First-principles data

Within PBEsol, the Fe(Pt) defect in Y2PtAg (space group P4/mmm) (1 in 8) is found to have a substitution energy of 2.8 eV.
The P(Te) defect (site 1 of 4) in MgBeCd2Te4 (space group P1) (1 in 16) was studied in WC (remark: doubtful: it includes the strain energy of another functional's geometry), where its substitution energy equals 1.3 eV.
The Si(P) defect (site 2 of 2) in B2PSb (space group R3m) (1 in 18) was studied in PET-MAD-S 1.6 (machine-learned potential), where its substitution energy equals 0.9 eV.
Bi substituting for Al in AgAlTe2 (space group I-42d) (1 in 8) was studied in LDA (remark: doubtful: it includes the strain energy of another functional's geometry), where its substitution energy equals 1.7 eV.
S substituting for O (next to 1 P) in H2MnPO5 (space group C2/c) (1 in 20) was studied in HSE06 (remark: not the ground state), where its substitution energy equals 3.4 eV.
The Cr(Mn) defect in MnPtNi2N (space group P4/mmm) (1 in 8) was studied in r²SCAN+rVV10, where its substitution energy equals 0.5 eV.
Within HSE06, the Mn(B) defect in cubic BP (1 in 27) (remark: doubtful: it includes the strain energy of another functional's geometry) is found to have a substitution energy of 4.4 eV.
The Br(S) defect (site 4 of 4) in Pb6S4SeTe (space group Cm) (1 in 12) was studied in rVV10, where its substitution energy equals -0.2 eV.
The Rh(Au) defect in Au (space group Fm-3m) (1 in 27) was studied in r²SCAN+SOC (remark: doubtful), where its substitution energy equals 0.2 eV.
The Co(Cu) defect in Ta4CuGa (space group I422) (1 in 4) was studied in PET-OMat-S (machine-learned potential), where its substitution energy equals -0.6 eV.
The Hf(V) defect in D022 VPt3 (space group I4/mmm) (1 in 9) was studied in r²SCAN, where its substitution energy equals -1.9 eV.
The Sn(Sb) defect in Ca2BiSbO6 (space group R-3) (1 in 4) was studied in optB88-vdW (remark: doubtful: it includes the strain energy of another functional's geometry), where its substitution energy equals 0.8 eV.
The Fe(In) defect (next to 4 As) in In6As5Sb (space group C2) (1 in 24) was studied in PBEsol, where its substitution energy equals 1.7 eV.
Within r²SCAN+D3(BJ)-ATM, the In(Cu) defect in Pt2CuAl (space group P4/mmm) (1 in 8) is found to have a substitution energy of 0.2 eV.
Within r²SCAN, the Pb(Al) defect in MnAlSi (space group P4/nmm) (1 in 8) is found to have a substitution energy of 2.4 eV.
The Cu(Mg) defect in CaMgTi2O6 (space group R3) (1 in 4) was studied in HSE06 (remark: doubtful: it includes the strain energy of another functional's geometry), where its substitution energy equals 4.9 eV.